DFT results

A sheet of Hf2TiS6 [C2/m] (2 layers) was studied in r²SCAN+D3(BJ), where its nearest-neighbor distance averaged over all atoms equals 2.474 angstrom, its vertical distance between the top and bottom atoms equals 8.780 angstrom and its mean spacing of neighbouring layers equals 5.847 angstrom.
The (10-10) surface of K2TiF6 (potassium hexafluorotitanate(IV)) [P-3m1, trigonal] (t_film = 5.0 Å) was studied in DFT (PBE), where its nearest-neighbor distance averaged over all atoms equals 2.087 angstrom, its distance between the top and bottom atomic planes of the slab equals 3.098 angstrom and its minimum atomic pair distance r_min equals 1.881 angstrom.
ScYAs2(110) [P4/mmm, tetragonal] (t_film = 11.2 Å) was studied in DFT (PBEsol), where its nearest-neighbor distance averaged over all atoms equals 2.746 angstrom, its distance between the top and bottom atomic planes of the slab equals 8.715 angstrom and its minimum atomic pair distance r_min equals 2.643 angstrom.
The (010) surface of ZrTiS4 [P21/m] (7.3 Å film) was studied in DFT (PBEsol), where its nearest-neighbor distance averaged over all atoms equals 2.316 angstrom, its distance between the top and bottom atomic planes of the slab equals 6.882 angstrom and its minimum atomic pair distance r_min equals 2.205 angstrom.
Within DFT (PBE), InScYN3(100) [Imm2, orthorhombic] (t_film = 8.4 Å) is found to have a nearest-neighbor distance averaged over all atoms of 2.215 angstrom, a distance between the top and bottom atomic planes of the slab of 6.668 angstrom and a minimum atomic pair distance r_min of 2.065 angstrom.
Within r2SCAN meta-GGA, SnPbSe2(11-20) [R-3m, rhombohedral] (t_film = 4.3 Å) is found to have a nearest-neighbor distance averaged over all atoms of 2.765 angstrom, a distance between the top and bottom atomic planes of the slab of 2.123 angstrom and a minimum atomic pair distance r_min of 2.737 angstrom.
The (010) surface of Si2N2O (disilicon dinitride oxide) [Cmc21, orthorhombic] (t_film = 11.1 Å) was studied in DFT (PBE), where its nearest-neighbor distance averaged over all atoms equals 1.669 angstrom, its distance between the top and bottom atomic planes of the slab equals 9.798 angstrom and its minimum atomic pair distance r_min equals 1.619 angstrom.
A sheet of Ge2TeSe was studied in DFT (PBE), where its nearest-neighbor distance averaged over all atoms equals 2.612 angstrom, its vertical distance between the top and bottom atoms equals 3.135 angstrom, its lattice constant a equals 5.982 angstrom, its unit cell dimension b equals 6.010 angstrom, its average distance d_avg from Se to the 3 nearest atoms equals 2.605 angstrom and its average distance d_avg from Te to the 3 nearest atoms equals 2.864 angstrom.
GaAlInAs3(110) [C2221, orthorhombic] (t_film = 5.5 Å) was studied in DFT (PBEsol), where its nearest-neighbor distance averaged over all atoms equals 2.457 angstrom, its distance between the top and bottom atomic planes of the slab equals 4.229 angstrom and its minimum atomic pair distance r_min equals 2.410 angstrom.
The (001) surface of stishovite (silicon(IV) oxide) (t_film = 16.2 Å) was studied in DFT (PBE), where its nearest-neighbor distance averaged over all atoms equals 1.738 angstrom, its distance between the top and bottom atomic planes of the slab equals 15.06 angstrom and its minimum atomic pair distance r_min equals 1.675 angstrom.
A (100) film of Pt2GeSi (about 7 Å thick (on the ordered crystal's own axes), with Pb for the outermost Ge) was studied in DFT-LDA, where its nearest-neighbor distance averaged over all atoms equals 2.424 angstrom, its vertical distance between the top and bottom atoms equals 6.657 angstrom and its substituent–host NN distance in the slab equals 2.796 angstrom.
Within DFT (PBEsol), β-trisilicon tetranitride(0001) (t_film = 5.8 Å) is found to have a nearest-neighbor distance averaged over all atoms of 1.664 angstrom, a distance between the top and bottom atomic planes of the slab of 4.838 angstrom and a minimum atomic pair distance r_min of 1.613 angstrom.
hcp yttrium(10-10) [P63/mmc, hexagonal] (t_film = 12.5 Å) was studied in r2SCAN meta-GGA, where its nearest-neighbor distance averaged over all atoms equals 3.497 angstrom, its distance between the top and bottom atomic planes of the slab equals 10.44 angstrom and its minimum atomic pair distance r_min equals 3.441 angstrom.
Al2GaAs2P(010) [Cm, monoclinic] (t_film = 4.0 Å) was studied in DFT (PBE), where its nearest-neighbor distance averaged over all atoms equals 2.356 angstrom, its distance between the top and bottom atomic planes of the slab equals 2.582 angstrom and its minimum atomic pair distance r_min equals 2.305 angstrom.
Within DFT (PBE), ZrCS(010) [C2/m, monoclinic] (t_film = 3.6 Å) is found to have a nearest-neighbor distance averaged over all atoms of 2.017 angstrom, a distance between the top and bottom atomic planes of the slab of 3.502 angstrom and a minimum atomic pair distance r_min of 1.363 angstrom.
A sheet of Bi2SSeTe [R3m] (1 layer) was studied in PBE+D3(BJ), where its nearest-neighbor distance averaged over all atoms equals 2.940 angstrom, its vertical distance between the top and bottom atoms equals 6.960 angstrom and its lattice constant a equals 4.151 angstrom.
Within DFT (PBEsol), VTa2C3(010) [Immm, orthorhombic] (t_film = 8.7 Å) is found to have a nearest-neighbor distance averaged over all atoms of 2.078 angstrom, a distance between the top and bottom atomic planes of the slab of 6.667 angstrom and a minimum atomic pair distance r_min of 1.964 angstrom.
Within DFT (PBE), NbTaNa2O6(11-20) [R-3, rhombohedral] (t_film = 8.3 Å) is found to have a nearest-neighbor distance averaged over all atoms of 2.001 angstrom, a distance between the top and bottom atomic planes of the slab of 7.661 angstrom and a minimum atomic pair distance r_min of 1.788 angstrom.
A (110) film of TiO2 (about 13 Å thick, with Se for the outermost O) was studied in DFT-LDA, where its nearest-neighbor distance averaged over all atoms equals 1.946 angstrom, its vertical distance between the top and bottom atoms equals 14.03 angstrom and its substituent–host NN distance in the slab equals 2.494 angstrom.
layered lithium niobite(11-20) (t_film = 4.3 Å) was studied in DFT (PBEsol), where its nearest-neighbor distance averaged over all atoms equals 1.933 angstrom, its distance between the top and bottom atomic planes of the slab equals 2.894 angstrom and its minimum atomic pair distance r_min equals 1.904 angstrom.
Within PBE+D3(BJ), a sheet of WSeTe [P-3m1, trigonal] (3 monolayers) is found to have a nearest-neighbor distance averaged over all atoms of 2.602 angstrom, a vertical distance between the top and bottom atoms of 16.79 angstrom and a mean spacing of neighbouring layers of 6.637 angstrom.
Within DFT-LDA, Ag2NaSbS4(100) [I-42m, tetragonal] (t_film = 12.1 Å) is found to have a nearest-neighbor distance averaged over all atoms of 2.406 angstrom, a distance between the top and bottom atomic planes of the slab of 11.82 angstrom and a minimum atomic pair distance r_min of 2.330 angstrom.
ZnHgSe2(11-20) [P3m1, trigonal] (t_film = 8.5 Å) was studied in DFT (PBE), where its nearest-neighbor distance averaged over all atoms equals 2.492 angstrom, its distance between the top and bottom atomic planes of the slab equals 7.035 angstrom and its minimum atomic pair distance r_min equals 2.413 angstrom.
Within DFT (PBEsol), a (010) film of NiCoFe (around 9 Å in thickness, indices relative to the ordered structure's axes, outermost Fe exchanged for Ru) is found to have a nearest-neighbor distance averaged over all atoms of 2.430 angstrom, a vertical distance between the top and bottom atoms of 7.191 angstrom and a substituent–host NN distance in the slab of 2.500 angstrom.
A (001) film of AuSn4 (about 10 Å thick, with Sb for the outermost Sn) was studied in DFT (PBE), where its nearest-neighbor distance averaged over all atoms equals 2.840 angstrom, its vertical distance between the top and bottom atoms equals 8.741 angstrom and its substituent–host NN distance in the slab equals 2.758 angstrom.
A sheet of orthorhombic tungsten(IV) telluride (1L) was studied in PBE+D3(BJ), where its nearest-neighbor distance averaged over all atoms equals 2.748 angstrom, its vertical distance between the top and bottom atoms equals 4.197 angstrom, its lattice constant a equals 3.452 angstrom and its unit cell dimension b equals 6.265 angstrom.
The (100) surface of Ga2AlP3 [Imm2] (3.9 Å film) was studied in DFT (PBEsol), where its nearest-neighbor distance averaged over all atoms equals 2.285 angstrom, its distance between the top and bottom atomic planes of the slab equals 2.349 angstrom and its minimum atomic pair distance r_min equals 2.280 angstrom.
Within rev-vdW-DF2, a sheet of InI (indium monoiodide) [Cmcm, orthorhombic] (3 monolayers) is found to have a nearest-neighbor distance averaged over all atoms of 3.241 angstrom, a vertical distance between the top and bottom atoms of 16.46 angstrom and a mean spacing of neighbouring layers of 6.365 angstrom.
The (100) surface of CoNi2Si6 [I4/mmm] (7.6 Å film) was studied in DFT (PBEsol), where its nearest-neighbor distance averaged over all atoms equals 2.301 angstrom, its distance between the top and bottom atomic planes of the slab equals 5.790 angstrom and its minimum atomic pair distance r_min equals 2.256 angstrom.
Within r2SCAN meta-GGA, cubic zinc(II) sulfide(110) (t_film = 3.8 Å) is found to have a nearest-neighbor distance averaged over all atoms of 2.245 angstrom, a distance between the top and bottom atomic planes of the slab of 2.187 angstrom and a minimum atomic pair distance r_min of 2.245 angstrom.
GaIn2P3(100) [Imm2, orthorhombic] (t_film = 6.1 Å) was studied in DFT (PBEsol), where its nearest-neighbor distance averaged over all atoms equals 2.411 angstrom, its distance between the top and bottom atomic planes of the slab equals 4.552 angstrom and its minimum atomic pair distance r_min equals 2.314 angstrom.
The (010) surface of YScN2 [C2/m] (8.3 Å film) was studied in DFT (PBE), where its nearest-neighbor distance averaged over all atoms equals 2.193 angstrom, its distance between the top and bottom atomic planes of the slab equals 6.653 angstrom and its minimum atomic pair distance r_min equals 2.057 angstrom.